First-principles data

compound & space group & system & functional & remark & result \\
\hline
orthorhombic ordered PbHf$_{0.5}$Ti$_{0.5}$O$_{3}$ & Pmm2 & -1% [010] uniaxial strain & PBEsol & - & calculated lowest direct bandgap 2.309 eV \\
orthorhombic PbGeSSe & Pmn2$_{1}$ & +1.5% shear deformation between [001] and [100] & RPBE & - & calculated lowest direct bandgap 0.495 eV \\
monoclinic ordered In$_{2}$S$_{1.5}$Se$_{1.5}$ & P2/m & - & r2SCAN+D3(BJ) & - & volume per atom 24 Å3/atom \\
monoclinic RhPtAl$_{2}$ & C2/m & - & PET-OMat-S (machine-learned potential) & - & G$_{H}$ 54.48 GPa; Young's modulus (Voigt–Reuss–Hill average) 146.8 GPa; ν$_{H}$ 0.348; longitudinal sound velocity v$_{l}$ (polycrystalline) 4.855 km/s; polycrystalline transverse sound velocity 2.345 km/s; θ$_{D}$ from the mean sound velocity 320.0 K \\
YLuO3 & P3m1 & - & PBEsol & - & mass density 8.147 g/cm3; avg. NN distance r$_{NN}$ 2.223 Å; unit cell dimension a 3.583 Å; lattice parameter c 5.717 Å; mean distance between the yttrium site and the 4 closest atoms 2.220 Å \\
rock-salt tin antimonide & - & +1% [111] uniaxial strain & WC & doubtful: the k-mesh, or the interpolation on it, may be too coarse & density of states within about 0.2 eV of the Fermi energy 0.482 states/eV per atom; mean Fermi velocity ⟨v$_{F}$⟩ 13.04 10⁵ m/s \\
orthorhombic ordered PbS$_{0.5}$Se$_{0.5}$ & Imma & - & PET-MAD-S 1.6 (machine-learned potential) & - & formation energy -0.7 eV per atom \\
trigonal magnesium germanium nitride & P3m1 & -1.5% biaxial strain parallel to (0001) & PBE+D3(BJ) & - & volume per atom 12 Å3/atom \\